crystal, space group, case, theory, remark, result
BaY₃Ru, P6₃/mmc, "V_{Ru}×, 30-atom simulation cell", HSE06, -, density of states N(E) averaged over approximately EF ± 0.4 eV 0.846 states/eV per atom
Co2Cu5Al, R-3m, -, BEEF-vdW, -, density of states N(E) averaged over approximately EF ± 0.4 eV 0.632 states/eV per atom; spin polarisation in the vicinity of the Fermi level -47.62 %; maximum atom-resolved spin moment 1.582 μ_B
NbVC, C2/m, "Nb_{V}×, 36-atom simulation cell", optPBE-vdW, -, density of states N(E) averaged over approximately EF ± 0.4 eV 0.606 states/eV per atom
CuIn6Bi, P4/mmm, -, PBEsol, -, density of states N(E) averaged over approximately EF ± 0.4 eV 0.420 states/eV per atom
Ba₂RuRhGe₂, P-4m2, "Ni_{Rh}, 1 out of 4", HSE06, doubtful: it relaxed to a cell whose proportions differ from the given one's by over 8%, density of states N(E) averaged over approximately EF ± 0.4 eV 0.539 states/eV per atom
Co2Pt2Ni7, C2/m, -, PBEsol, -, density of states N(E) averaged over approximately EF ± 0.4 eV 1.339 states/eV per atom; spin polarisation in the vicinity of the Fermi level -52.84 %; Voigt–Reuss–Hill shear modulus 102.9 GPa; isotropic Young's modulus in the Voigt–Reuss–Hill (VRH) scheme 270.1 GPa; maximum atom-resolved spin moment 1.788 μ_B; νH 0.312
NiAg₂Cu₅, Pmmm, "Pt_{Cu} (next to 2 Ag and 10 Cu), 1 out of 20", PBEsol, -, density of states N(E) averaged over approximately EF ± 0.4 eV 0.439 states/eV per atom
LaPdAuIn, R3m, "Ni_{Au}, 1 out of 8", PBEsol, -, density of states N(E) averaged over approximately EF ± 0.4 eV 0.553 states/eV per atom
La₅Zn₂Sn, I4/mcm, -, r²SCAN+D3(BJ), -, density of states N(E) averaged over approximately EF ± 0.4 eV 1.074 states/eV per atom
FeRhNi₆, P-6m2, "Rh_{Ni}× (site 2 of 2), 24-atom simulation cell", mBEEF, -, density of states N(E) averaged over approximately EF ± 0.4 eV 0.842 states/eV per atom; spin polarisation in the vicinity of the Fermi level -56.36 %; net magnetic moment of the simulation cell (spin only) 25.87 μ_B; maximum atom-resolved spin moment 3.213 μ_B
Yb₂Ni₁₂P₇, P-6, "Se_{P} (3-fold site), 1 out of 14", SG4, "doubtful: the average over energy may be far from the value at the Fermi level itself, and can even change the other way", density of states N(E) averaged over approximately EF ± 0.4 eV 0.608 states/eV per atom
La₇Ir₂Te₂, Imm2, "Te_{Ir}×, 33-atom simulation cell", HSE06, -, density of states N(E) averaged over approximately EF ± 0.4 eV 0.800 states/eV per atom
HfMoO4, Cmmm, "neutral O vacancy (next to 1 Hf and 2 Mo), 24-atom cell", r²SCAN+D3(BJ)-ATM, "doubtful: the average over energy may be far from the value at the Fermi level itself, and can even change the other way", density of states N(E) averaged over approximately EF ± 0.4 eV 0.240 states/eV per atom; spin polarisation in the vicinity of the Fermi level 81.05 %
NbCuIn₂, P4/mmm, -, PBEsol, -, density of states N(E) averaged over approximately EF ± 0.4 eV 0.318 states/eV per atom
Ti₂TaMo₂, R-3m, -, BEEF-vdW, -, density of states N(E) averaged over approximately EF ± 0.4 eV 1.136 states/eV per atom
Au₅Ag, P4/mmm, "Nᵢ×, 24-atom simulation cell", HSE06, -, density of states N(E) averaged over approximately EF ± 0.4 eV 0.258 states/eV per atom
Ti₃InN₂, P6₃/mmc, -, LDA, -, density of states N(E) averaged over approximately EF ± 0.4 eV 0.528 states/eV per atom
Hf₂CN, R3m, "N_{C}×, 28-atom simulation cell", r2SCAN, -, density of states N(E) averaged over approximately EF ± 0.4 eV 0.296 states/eV per atom
Ga₂Al₄N₅As, Cm, "S_{N} (site 2 of 5), 1 out of 10", LDA, -, density of states N(E) averaged over approximately EF ± 0.4 eV 0.119 states/eV per atom
Ti₄SnSiN₂, P-6m2, -, HSE06, -, density of states N(E) averaged over approximately EF ± 0.4 eV 0.448 states/eV per atom
B11 TiAu, -, "Ge_{Au}, 1 out of 16", TM, -, density of states N(E) averaged over approximately EF ± 0.4 eV 0.584 states/eV per atom
Ir₅Sn₇, I4mm, "Al_{Sn} (site 2 of 3), 1 out of 21", HSE12s, -, density of states N(E) averaged over approximately EF ± 0.4 eV 0.313 states/eV per atom
MnPd₁₄Au, P4/mmm, -, PBEsol, -, density of states N(E) averaged over approximately EF ± 0.4 eV 1.418 states/eV per atom; spin polarisation in the vicinity of the Fermi level 5.58 %; maximum atom-resolved spin moment 3.977 μ_B
permingeatite (Cu₃SbSe₄), -, -, r²SCAN+SOC, -, density of states N(E) averaged over approximately EF ± 0.4 eV 0.332 states/eV per atom